Crystal, Case, Method, Remark, Stable charge across the gap of amorphous InGaZnO4 [e]
O interstitial near the amorphous SiO2/amorphous InGaZnO4 interface, "6.2 Å into the amorphous SiO2 from interface 2, bonded to 1 O + 1 Si at charge 0", DFT-HSE06, one site in one model; shallow levels aren't counted, 0.00